Calculated properties

With scalar-relativistic r2SCAN, we obtain for a pair of neutral S and Te atoms in vacuum (state: lowest found, energy reference: free atoms) (remark: not checked against measurements) an E_int at R = 0.7 Å of 542.4 eV, an E_int at R = 0.8 Å of 334.0 eV, an E_int at R = 0.9 Å of 215.0 eV, an E_int at R = 1 Å of 143.1 eV, an E_int at R = 1.1 Å of 96.80 eV and an E_int at R = 1.2 Å of 65.16 eV.

Calculations on a pair of neutral Fe and Se atoms in vacuum (state: lowest found, energy reference: free atoms) with scalar-relativistic MP2 (remark: not checked against measurements) yield an E_int at R = 0.4 Å of 2772.3 eV, an E_int at R = 0.45 Å of 1937.1 eV, an E_int at R = 0.5 Å of 1401.0 eV, an E_int at R = 0.6 Å of 790.9 eV, an E_int at R = 0.7 Å of 467.6 eV and an E_int at R = 0.8 Å of 279.6 eV.